DFT results

Within SevenNet-0 (machine-learned potential), bixbyite-type Ni2O3 is found to have a compression modulus of 113 GPa.

Cs4Au2PAs [Amm2] was studied in DFT (PBEsol), where its S-wave velocity of the polycrystalline material equals 1.000 km/s and its elastic Debye temperature θD equals 102.9 K.

Within PBEsol+SOC, L12 UAl3 (+1.5% uniaxial strain along [001]) (remark: not the ground state) is found to have a net magnetization of 0.44 μ_B/atom.

Ta3NbW2C3 [P3m1] was studied in RPA@r2SCAN, where its enthalpy of formation equals -0.48 eV atom⁻¹.

Within DFT (PBEsol), Sr4Bi2O [I4/mmm] is found to have a calculated energy band gap of 0.84 eV.

ZrNbSi2Bi2 [P4mm] (+1.2% uniaxial strain along [001]) was studied in r2SCAN meta-GGA, where its average strain perpendicular to the loading direction equals -0.346 %.

Within r2SCAN+rVV10, SiSe [Fm-3m] is found to have an atomic volume of 20.0 Å³ per atom.

Within r2SCAN+D3(BJ), Nb2SSeTe2 [P3m1] (P3m1 order with 27% unlike pairs) is found to have a density of states N(E) averaged over approximately EF ± 0.4 eV of 0.765 states/eV per atom and a ΔE relative to the P3m1 ordered structure (8% unlike pairs) of 11.68 meV per atom.